First-principles data

At the Boltzmann equation in r2SCAN+U level, vanadyl arsenate (C2) (temperature: 300) shows a mean lattice thermal conductivity at 300 K by the Boltzmann equation in r2SCAN+U of 5.41 W/(m K), a lattice thermal conductivity in r2SCAN+U at 300 K in the worst direction of 2.08 W/(m K), a ratio of the lattice thermal conductivity in r2SCAN+U at 300 K in the best direction to that in the worst of 3.5, a mean width of the phonons, as a share of their frequency, in r2SCAN+U at 300 K of 1.6 % and a share of the lattice thermal conductivity that is tunnelling between modes at 300 K by the Boltzmann equation in r2SCAN+U of 8.41 %. At the Boltzmann equation in r2SCAN+U level, calcium metavanadate (C2/m) (temperature: 300) shows a mean lattice thermal conductivity at 300 K by the Boltzmann equation in r2SCAN+U of 4.19 W/(m K), a lattice thermal conductivity in r2SCAN+U at 300 K in the worst direction of 2.48 W/(m K), a ratio of the lattice thermal conductivity in r2SCAN+U at 300 K in the best direction to that in the worst of 2.8, a mean width of the phonons, as a share of their frequency, in r2SCAN+U at 300 K of 3.6 % and a share of the lattice thermal conductivity that is tunnelling between modes at 300 K by the Boltzmann equation in r2SCAN+U of 13.30 %.